{"formula": "CHCOH* on Ir(211)", "xc": "rev-vdW-DF2", "remark": "this method missed its lab check", "surface binding energy of the adsorbate, E_b (negative if bound) [eV]": -4.09, "E_form (ref. CH4(g), H2O(g), H2(g)) [eV]": 1.41}
{"formula": "OH-terminated amorphous SiO2 (4.1 OH nm⁻²)", "case": "reaction [C2H2N3]* + Mo(CO)6 → [C2H2N3]Mo(CO)5* + CO at a full inhibitor layer of 1,2,4-triazole (bound by triazole + OH* → C2H2N3* + H2O; 3.4 per nm²), less one molecule per cell,, simulation cell cross-section 1.45 nm²", "xc": "r²SCAN+rVV10", "remark": "not checked against measurements; from a constrained structure, not a true saddle; one patch of a glass that a learned potential made; the slab has a lower form", "transition-state energy relative to the separated reactants [eV]": 0.71, "E_TS − E_IS, with the adsorbed state as initial state (IS) [eV]": 1.40}
{"formula": "interface between fcc Rh(111) and WSi2(110) (space group C11b)", "case": "listed bottom to top, 3:1 surface-cell match, strain ≤ 1.7%, close-packed rows parallel", "xc": "LAK + Landauer transport", "remark": "the same calculation in r2SCAN missed its lab check on sharp joins of pure metals; an idealized interface; sensitive to the cell, as the crystal has few channels", "specific resistance [fΩ m²]": 9.98, "mean electron reflectivity seen from the lower Rh [%]": 96.9, "mean R for electrons entering the interface from the upper WSi2 [%]": 45.2, "Landauer conductance per unit area [×10¹⁵ S/m²]": 0.07118}
{"formula": "clean (100)-oriented TiN surface", "case": "C atom (bonded to 2 O and C, and to N of the surface) of intact adsorbed CF3COOH, adsorbate coverage of 0.86 per nm²", "xc": "RPBE ΔSCF on r²SCAN+rVV10 geometries", "remark": "not checked against measurements; at best metastable, as a reacted form is lower", "C 1s binding energy shift with respect to C bound to 2 O and another C in gaseous CF3COOH (adsorbate-free surface's work function added) [eV]": -4.25}
{"formula": "gas-phase abstraction reaction of H atoms with SiH3N(CH3)2 to give SiH2N(CH3)2 and H2", "xc": "r²SCAN-D4//ωB97X-D3(BJ)", "remark": "the same calculation in ωB97M-V missed its lab check on activation energies", "Δ‡H at 298 K (doublet PES, referenced to separated reactants) [kJ mol⁻¹]": -17.6}
{"formula": "CH3C-covered Ru/Si-terminated RuSi(110) in the CsCl structure", "case": "cell cross-section 0.97 nm^2", "xc": "rev-vdW-DF2", "remark": "not checked against measurements; a forced packing, past saturation", "E_f per adsorbate at 11.3 nm⁻² (average, referenced to CH4(g) and H2(g)) [eV]": 2.72, "E_f per adsorbate at 12.3 nm⁻² (average, referenced to CH4(g) and H2(g)) [eV]": 3.01}
{"formula": "elementary step *RuOF4 + *BH2 → *RuOF3 + *BH2F on the Ru(0001) surface", "xc": "harmonic transition-state theory on RPBE//rev-vdW-DF2", "remark": "a bond is so stretched that an adsorbate may be little more than its pieces", "lg(k_rev/s⁻¹) at 300 °C, site-normalised, unit coverages": -7.8}
{"formula": "amorphous SiBCN with 8% H (modelled as Si28B24N54C8H10)", "case": "reaction B-C + HF → B-F + H-C of one molecule with one B-C bond, at one 1.64 Å bond picked for a low product, with the attacked B bonded to 1 N and 2 C, and the leaving C to 2 B and 2 Si at angles of 91°, 117° and 121° to the bond", "xc": "PBE0-D3(BJ) on r²SCAN+rVV10 geometries", "remark": "the glass is a bond-switching model; this glass's gap and easiest reactions may be those of defects", "calculated E_g (Γ point, unreacted cell without the molecule) [eV]": 3.82}
{"formula": "monoclinic (P21/c) ZrO2 with Gd on 6.25% of the cation sites, Ge on 3.12% of the cation sites and compensating vacancies on 1.56% of the O sites", "case": "stress-free, one quasi-random Zr29Gd2GeO63 cell", "xc": "LDA", "remark": "not checked against measurements", "E − E_Pca2_1 [meV per formula unit]": -22.0}
{"formula": "aqueous [Pb(H2PO4)(H2O)4]⁺", "case": "roughly square pyramidal, singlet, ligand bound by 1 phosphoryl O, protonated at phosphoryl O ×2; ligand, in any protonation state: phosphate", "xc": "B3LYP-D4/C-PCM with no outer waters", "highest harmonic vibrational frequency [cm⁻¹]": 3829}
{"formula": "Ge(100)-(2×1) with 0.5 ML OH and 0.5 ML H, one of each per dimer, every OH on the same side of the dimer row", "case": "reaction O-H* + SiH2(NEt2)2 → O-SiH2(NEt2)* + HNEt2 (first ligand exchange), periodic surface cell, 1.28 nm²", "xc": "r²SCAN+rVV10", "zero-point energy correction to the adsorption energy before reaction [eV]": 0.03, "change in zero-point energy from the separated reactants to the separated products [eV]": 0.03}
{"formula": "B-Ta2O5", "sg": "C2/c", "case": "Sr on Ta's site", "xc": "HSE06", "most positive thermodynamically stable charge state [e]": 3, "minimum stable charge q_min [e]": -3}
{"formula": "gas-phase dissociative electron attachment e⁻ + AlH3(NHMe2) → AlH2(NHMe2) + H⁻", "xc": "r²SCAN-D4//ωB97X-D3(BJ)", "remark": "not checked against measurements", "thermodynamic threshold (T = 0 K) [eV]": 2.89}
{"formula": "SiCl4 + SiH3 → SiCl3 + SiH3Cl (abstraction, gas phase)", "xc": "transition-state theory with Eckart tunneling on PW6B95-D3(BJ)//ωB97X-D3(BJ)", "decadic logarithm of the reaction rate constant in cm³ per molecule per second at 100 °C in the high-pressure limit": -19.9, "decadic logarithm of the reaction rate constant in cm³ per molecule per second at 200 °C in the high-pressure limit": -18.2, "decadic logarithm of the reaction rate constant in cm³ per molecule per second at 300 °C in the high-pressure limit": -17.1, "decadic logarithm of the reaction rate constant in cm³ per molecule per second at 400 °C in the high-pressure limit": -16.3}
{"formula": "Br-loss channel forming FeO⁻ in DEA to gaseous FeOBr", "xc": "PBE0-D3(BJ)//ωB97X-D3(BJ)", "remark": "not checked against measurements", "thermodynamic threshold (T = 0 K) [eV]": 2.05}
{"formula": "beta-Si3N4", "sg": "P63/m", "case": "interstitial N, in its lowest form at each charge", "xc": "r²SCAN", "remark": "the supercell may bias an open shell's anisotropy; not checked against measurements", "minimum principal component of the elastic dipole tensor for q = 0 (positive = expansive) [eV]": 8.4, "intermediate eigenvalue of the elastic dipole tensor in charge state 0 (positive for lattice expansion) [eV]": 15.3, "elastic dipole tensor, max. principal value (q = 0, > 0 for expansion) [eV]": 30.3}
{"formula": "Bi2Pt3S2", "sg": "I213", "case": "after r2SCAN structural relaxation", "xc": "PBEsol", "average Fermi velocity [×10⁵ m/s]": 6.31}
{"formula": "rock-salt MgO", "case": "Li dopant on a Mg site (Li_Mg), lowest formation energy configuration for each q", "measured": "MgO (Fm-3m): defect level above the valence band = 0.69 eV (single crystal, for Li, acceptor, Li on Mg site, thermal activation energy, thermally stimulated depolarisation)", "xc": "HSE06", "remark": "not checked against measurements", "transition level ε(0/1-) measured from the VBM [eV]": 0.38, "pressure coefficient of ε(0/-1) − E_V [meV/GPa]": 0, "d(E_C − E_T)/dp, 0/-1 level [meV/GPa]": 65}
{"formula": "Al2O3 (amorphous, initially bare) after 2-for-1 substitution of Cl for O at 7.2 O sites per square nanometer", "case": "1.11 nm^2 surface supercell", "xc": "r²SCAN+rVV10", "remark": "a rebuilt layer, which a real surface needn't reach; one patch of a glass that a learned potential made", "vacuum level offset between the modified and unmodified surfaces (modified minus unmodified), referenced to the bulk-like region of the slab [eV]": 1.84}
{"formula": "thermal ALD of RuAl on Al-terminated RuAl(100) from [RuCl2(CO)3]2, then AlCl3, then H2", "case": "doses: 10 Pa for 2 s then 100 Pa for 10 s then 100 Pa for 10 s, with 5 s purges", "xc": "a mean-field microkinetic model on RPBE//rev-vdW-DF2 (worse than guessing on published processes)", "remark": "this model missed its lab check; growth from the precursor alone may be false; the model has no sink for the precursor's carbon, so any that stays limits growth; self-limited growth, off the film's composition", "net growth per cycle of aluminum at a deposition temperature of 400 °C [atoms/nm²]": 0.00, "net growth per cycle of ruthenium at a deposition temperature of 400 °C [atoms/nm²]": 0.16}
{"formula": "single Pb adatom on a free-standing pristine GaS monolayer", "case": "at the saddle point for penetration through the sheet", "xc": "r²SCAN+rVV10", "sheet deformation energy [eV]": 4.49}
{"formula": "Si(111), with one H on each top Si atom, after adsorbing 2.6 HCl per nm²", "case": "1.15 nm² cell", "xc": "r²SCAN+rVV10", "remark": "a rebuilt layer, which a real surface needn't reach", "mean Bader charge per added chlorine atom bonded to 1 Si [e]": -0.77, "mean Cl-Si bond length for added chlorine bonded to 1 Si [angstrom]": 2.049}
{"formula": "CH3C-covered Mo(111)", "case": "cell cross-section 1.2 nm^2", "xc": "optB88-vdW//rev-vdW-DF2", "E_f per adsorbate at 8.3 nm⁻² (average, referenced to CH4(g) and H2(g)) [eV]": 1.44}
{"formula": "SF6 adsorbed on 4H-SiC(0001), with one H on each top Si atom", "case": "coverage 1.02 per nm², intact", "xc": "RPBE-D3//r²SCAN+rVV10", "remark": "not checked against measurements", "adsorption energy, negative when adsorption is favourable [eV]": -0.16}
{"formula": "180°-twisted (antiparallel) SnSe2 bilayer whose stacking slides from AbC AcB to AbC BaC", "case": "ε_xx = ε_yy = +2%, atomic planes listed from the bottom, A/B/C for anions and a/b/c for cations", "xc": "LDA", "remark": "not checked against measurements", "2D elastic coefficient C11 for an individual layer [N/m]": 57.2, "2D elastic coefficient C12 for an individual layer [N/m]": 12.5}
{"formula": "decomposition of adsorbed SiHN(C(CH3)(NCH3))(CH3) to adsorbed N,N'-dimethylacetamidinate and adsorbed SiH over the Co/Si-terminated (100) surface of CoSi", "case": "Me-amd: N,N'-dimethylacetamidinate", "xc": "harmonic transition-state theory on r²SCAN+rVV10//rev-vdW-DF2", "remark": "the same calculation in rev-vdW-DF2 missed its lab check on barriers; the slab's lower magnetic state isn't used", "log10 of the forward rate constant in s⁻¹ at 200 °C": 12.1, "log10 of the forward rate constant in s⁻¹ at 300 °C": 12.2, "log10 of the forward rate constant in s⁻¹ at 400 °C": 12.3, "lg(k_rev/s⁻¹) at 300 °C, site-normalised, unit coverages": 9.2}
{"formula": "the reaction Al(CH3)2ClF* + TiF3* → Ti(CH3)F3* + Al(CH3)ClF* on Al-terminated γ-TiAl(110)", "xc": "rev-vdW-DF2", "remark": "this method missed its lab check; the saddle is only one stage's, and another may be higher; the barrier may be too low, as DFT didn't follow the whole path; DFT didn't follow the whole path", "ΔE‡ from the separately adsorbed reactants [eV]": 0.59}
{"formula": "sublimation of Co2(CO)8", "case": "molecular solid, space group: P21/m, formula units per primitive cell: 4", "xc": "PBE0-D4//rev-vdW-DF2", "remark": "the same calculation in rev-vdW-DF2 missed its lab check on differences between like compounds", "static-lattice sublimation energy [kJ mol⁻¹]": 88.7, "ΔH_sub(298 K) [kJ mol⁻¹]": 83.8, "DFT-D4 dispersion term in the electronic sublimation energy [kJ mol⁻¹]": 91.6}
{"formula": "the gas-phase reaction ZnH(SH) → ZnH + SH", "xc": "a collision-limit estimate on CCSD(T)//PBE0-D3(BJ)", "remark": "not checked against measurements", "log10(k∞,max/s⁻¹) at 200 °C": -23.8, "log10(k∞,max/s⁻¹) at 300 °C": -16.7, "log10(k∞,max/s⁻¹) at 400 °C": -11.8}
{"formula": "substitutional nitrogen impurity (N_O) in low-density (4.75 g cm⁻³) amorphous InGaZnO4", "case": "3-fold O site, pre-defect distances 1.83/1.85 Å to Ga and 1.90 Å to Zn", "xc": "DD-PBE0", "remark": "a learned potential made the glass; not checked against measurements, and a related check on crystals missed; one site in one model", "energy of reaction of ½N2 with the oxygen vacancy of charge 0 to give a filled site of charge -1 (Fermi level at the bottom of the conduction band, negative if energetically favourable) [eV]": -0.02, "energy of reaction of ½N2 with the oxygen vacancy of charge +2 to give a filled site of charge -1 (Fermi level at the bottom of the conduction band, negative if energetically favourable) [eV]": -2.02}
{"formula": "CuAu-ordered AlGaAs2", "sg": "P-4m2", "case": "Er dopant on a Ga site (Er_Ga), ordered alloy", "xc": "HSE06", "nearest-neighbor Er-As distance (charge state 0) [angstrom]": 2.71, "Er displacement from the ideal lattice site, charge state 0 [angstrom]": 0.04}
{"formula": "12.5 cat.% Ge-doped tetragonal ZrO2 (P42/nmc), dopants filling adjacent cation planes in turn normal to the polar-phase c axis", "case": "σ = 0, Zr28Ge4O64 supercell", "xc": "r²SCAN+rVV10", "remark": "not checked against measurements", "average high-frequency dielectric constant ε_∞": 4.98}